| Crystal | Symmetry | Case | Theory | Remark | Tungsten-183 principal hyperfine parameter of least magnitude [MHz] | Intermediate-magnitude principal value of A(¹⁸³W) [MHz] | Tungsten-183 hyperfine interaction tensor eigenvalue of greatest magnitude [MHz] |
|---|---|---|---|---|---|---|---|
| HfZrO4 | Pc | La on Zr's site next to W on Hf's site, polar orthorhombic phase, Hf and Zr in alternate (001) planes, charge -2, spin 3/2, about C1 symmetry, nucleus: W with 6 O at 2.05 to 2.21 Å, part of the defect and with the most spin | hybrid DFT (HSE06) | transition-metal guests' couplings missed their lab check; much of the isotropic part may be the PAW potential's error; the PAW potential made test molecules' isotropic parts too large; the orbital term is left out, and may be large; the isotropic part lacks core polarization; in a test radical the isotropic part was over 25% off the all-electron value | -113 | -117 | -124 |